Computed values

We ran HSE06 hybrid DFT on Rh substitutional at the Mo site of freestanding single-layer 2H-MoSe2 and found that its most stable charge with Fermi level in mid gap is 0.00 e, its highest stable charge is 1 e and its lowest stable charge is -1 e.
When Re_Hf point defect in suspended monolayer 1T-HfS2 is calculated with dielectric-dependent range-separated hybrid r2SCAN (remark: a charge is only barely stable), the most stable charge with Fermi level in mid gap is 0.00 e, the highest stable charge is 2 e and the lowest stable charge is -2 e.
We ran r2SCAN+rVV10 on a single Mo atom adsorbed on the S side of free-standing 2H Janus MoSSe monolayer and found that its most stable charge with Fermi level in mid gap is 1 e.
We ran rev-vdW-DF2 on Zn substitutional at the W site of freestanding single-layer 2H-WS2 and found that its most stable charge with Fermi level in mid gap is 0.00 e.
We ran dielectric-dependent range-separated hybrid r2SCAN on N_S + N_S (top–bottom nearest neighbors) in MoS2 (2H, free-standing monolayer) and found that its most stable charge with Fermi level in mid gap is 0.00 e, its highest stable charge is 0.00 e and its lowest stable charge is -2 e.
When Mg atom occupying the B lattice site of a freestanding h-BN single layer is calculated with HSE06 hybrid DFT (remark: a charge is only barely stable), the most stable charge with Fermi level in mid gap is -1 e, the highest stable charge is 1 e and the lowest stable charge is -1 e.
When an adatom of H on free-standing monolayer WSe2 (2H) under 4% biaxial tension is calculated with HSE06 hybrid DFT, the most stable charge with Fermi level in mid gap is 1 e, the highest stable charge is 1 e and the lowest stable charge is 0.00 e.
We ran dielectric-dependent range-separated hybrid r2SCAN on osmium adatom on a free-standing trigonal-prismatic (2H) MoTe2 monolayer and found that its most stable charge with Fermi level in mid gap is 0.00 e, its highest stable charge is 1 e and its lowest stable charge is -1 e.
When a vacancy of S beside a vacancy of S in the same plane in free-standing monolayer 1T-SnS2 is calculated with rev-vdW-DF2, the most stable charge with Fermi level in mid gap is 1 e.
We ran HSE06 hybrid DFT on Pt adatom on free-standing monolayer InSe and found that its most stable charge with Fermi level in mid gap is 0.00 e, its highest stable charge is 1 e and its lowest stable charge is 0.00 e.
We ran rev-vdW-DF2 on a vacancy of P beside a vacancy of P across the layer in free-standing monolayer phosphorene and found that its most stable charge with Fermi level in mid gap is 0.00 e.